compound  symmetry  system  method  remark  result
wurtzite AlN  P63mc  As on Al's site, charge -3, spin 1/2, about C1 symmetry, nucleus: Al with 4 N at 1.84 to 1.92 Å, 2.73 Å from the atom with the most spin  r²SCAN on HSE06 geometries  this charge is never the stable one; the isotropic part lacks core polarization  ²⁷Al Fermi contact coupling A_iso -8.75 MHz; axial hyperfine coupling constant b of ²⁷Al with A∥ = a + 2b 1.26 MHz
bare (0001)-oriented ruthenium surface  -  C atom (bonded to 3 H and C; one of 4 alike) of intact adsorbed SiH3(NiPr2), coverage 0.99 × 10¹⁴ cm⁻²  r²SCAN ΔSCF on r²SCAN+rVV10 geometries  not checked against measurements; at best metastable, as a reacted form is lower  work-function-corrected C 1s BE shift (adsorbate-free surface Φ added) relative to C bonded to 3 H and C in gas-phase SiH3(NiPr2) -1.12 eV; initial-state part of the C 1s XPS chemical shift relative to carbon with 3 H and one C as bonded neighbors in SiH3(NiPr2) vapor (work function of the surface before adsorption added) 1.09 eV; final-state contribution to the C 1s core-level shift relative to C bonded to 3 H and C in gas-phase SiH3(NiPr2) after adding the work function of the adsorbate-free surface -2.21 eV
pristine (100) surface of TiN  -  reaction WF6 → WF5* + F* at a full inhibitor layer of aniline (bound by aniline → C6H6N* + ½ H2; 4.5 per nm²), 1.78 nm² supercell  r²SCAN+rVV10  not checked against measurements; other bonds change too  energy of the adsorbed products relative to the separated reactants -2.00 eV
regular Hf-O bond near the interface of orthorhombic Hf0.5Zr0.5O2(100) on amorphous SiO2  -  0.2 Å into the orthorhombic Hf0.5Zr0.5O2 from interface 1, total charge 0, reaction: among the atoms of Hf-O + H2O, a step that breaks Hf-O, O-Si and O-H and forms O-H  RPBE  one path at one site in one model; not checked against measurements  energy difference between final and initial states, E_f − E_i 0.12 eV
pseudomorphic V on fcc Co(100)  -  -  GGA-PBEsol  the same calculation in r2SCAN+rVV10 missed its lab check on wetting; the program warned about an electronic state  formation energy per atom of monolayer 3 relative to the unstrained bulk metal 0.15 eV; mean adatom binding energy in the first ML, gas-phase atom reference (positive = bound) 5.93 eV
4H-SiC  -  Si_C defect, minimum-energy configuration at every charge state  r²SCAN  not checked against measurements  lowest principal elastic dipole moment at charge 0 (positive sign: defect expands the lattice) 22.2 eV; middle principal value of the elastic dipole tensor P_ij at q = 0 (positive = expands the crystal) 22.2 eV; P_1 in the 0 charge state (elastic dipole principal values ordered P_1 ≥ P_2 ≥ P_3, positive for dilatation of the crystal) 22.5 eV
zinc-blende InP  F-43m  S on P's site, charge +1, atom: In with 3 P at 2.54 Å and 1 S at 2.65 Å, 2.6 Å from the defect  PBEsol ΔSCF on r²SCAN geometries  such values missed their lab check, which had only other elements; one k-point can split like atoms by about 0.3 eV  In 3d binding energy shift with respect to the pristine bulk 0.52 eV
EtNH2 adsorbed on amorphous SiO2 with 4.1 OH per nm²  -  coverage 0.69 per nm², intact  r²SCAN+rVV10  this method missed its lab check; one small patch, and a learned potential made the glass; the surface is metastable, as it has a lower form  ΔE_ads (negative means binding) -1.12 eV
crystalline InGaZnO4 (R3m) containing 7.7×10²⁰ cm⁻³ of substitutional Sn on 6.25% of the Ga positions  -  Ga and Zn each in their own layers, periodic dopant array in the neutral charge state, lattice constrained to that of the undoped crystal (r2SCAN)  r²SCAN  not checked against measurements  average linear lattice strain if the cell were allowed to relax 0.312 %; relative c-axis expansion expected on cell optimization 0.218 %; relative change in lattice parameter perpendicular to c at zero stress 0.358 %; linear lattice dilation per unit dopant density 4.06 Å³; theoretical bandgap shift caused solely by the dopants' lattice strain -0.034 eV
TiAl  P4/mmm  H migration by the interstitial mechanism, at the highest saddle for diffusion in three dimensions, H next to 2 Al and 1 Ti  r²SCAN  run without spin, though r2SCAN would give the crystal moments; rough, from a coarse k-mesh  relaxation volume ΔV_rel 3.4 Å³
amorphous MoO3 with 4.1 OH per nm² (a model of molybdenum's native oxide)  -  reaction O-[C3H9Si]* + HfCl4 → O-HfCl3* + [C3H9Si]Cl at a full inhibitor layer of (dimethylamino)trimethylsilane (bound by SiMe3(NMe2) + H* → SiC3H9* + C2H7N; 2.7 per nm²), less one molecule per cell,, 1.46 nm² cell  r²SCAN+rVV10  one patch of a glass that a learned potential made  Bader charge of the reacting O atom at the transition state -1.20 e; Bader charge of the reacting Si atom at the transition state 2.87 e; Bader charge of the reacting Hf atom at the transition state 2.49 e; Bader charge of the reacting Cl atom at the transition state -0.69 e
vacancy-compensated Bi-doped Pca2₁ ZrO2, Bi on 6.25% of cation sites and vacancies on 1.56% of O sites  -  cell and ions relaxed to zero stress, single Zr30Bi2O63 SQS cell  r²SCAN+rVV10  -  mean BEC of Bi 4.65 e; mean BEC of Zr 5.38 e; mean BEC of O -2.71 e
fluorine substituting for oxygen in amorphous indium gallium zinc oxide (In:Ga:Zn = 1:1:2)  -  O site, first coordination shell in the undefected structure: 2 Ga (1.84, 1.88 Å) + 1 Zn (1.97 Å)  DD-PBE0  a learned potential made the glass; not checked against measurements; one site in one model; includes a lasting rearrangement of the glass  ΔE_rxn of O vacancy filling (½F2 reference, charge 0 → +1, E_F = E_C, negative when favored) -4.32 eV; ΔE_rxn of O vacancy filling (½F2 reference, charge +2 → +1, E_F = E_C, negative when favored) -4.37 eV
Si–C bond-breaking reaction of Si(CH2SiH3)F2-CH2SiH3 (a cluster modeling SiC or SiCO) with OH⁻ in water  -  1 M etchant, 3 more waters treated explicitly, associative channel  r²SCAN-D4/SMD//B3LYP-D4  this method missed its lab check  G_rel of the reactant complex (RC) at 25 °C, with the infinitely separated reactants set to zero 28.1 kJ mol⁻¹; Gibbs free energy difference ΔG at 25 °C of transition state 1 (Si-O formation accompanied by H transfer) with respect to the sum of the isolated reactants 41.2 kJ mol⁻¹; ΔG of the adduct intermediate with respect to the separate reactants at 25 °C -20.0 kJ mol⁻¹; Gibbs free energy of TS2 (Si–C bond cleavage with H transfer) relative to the separated reactants at 25 °C 93.6 kJ mol⁻¹; product-complex free energy at 25 °C, referenced to the free reactants -106.2 kJ mol⁻¹
beta-Ga2O3  C2/m, No. 12  H_i-Mg_Ga, charge +1, spin 1/2, on the Ga site with 6 O at a mean 2.00 Å, about C1 symmetry, nucleus: H with 1 O at 0.98 Å, part of the defect, 3.62 Å from the atom with the most spin  PBEsol on HSE06 geometries  -  ¹H isotropic hyperfine coupling constant 0.04 MHz; ¹H anisotropic hyperfine constant b (A∥ = a + 2b) 0.92 MHz; Voronoi spin population of the atom 0.000 electrons
clean C54-TiSi2(001)  -  surface Ti atom (bonded to H and 8 Si, and to Ge of the adsorbate; level with the adsorbate-free surface's top heavy atom; one of 2 alike) beside intact adsorbed GeH4, coverage 0.64 × 10¹⁴ cm⁻²  RPBE ΔSCF on r²SCAN+rVV10 geometries  its lab check passed, but had no case like this; the thin slab distorts; the surface is metastable, as it has a lower form; partly dissociated, with a bond stretched by over 18%; its calibration, in a metal, may not carry over; at best metastable, as a reacted form is lower  Ti 2p3/2 BE (vs. E_F, one-point calibration to experiment) 453.96 eV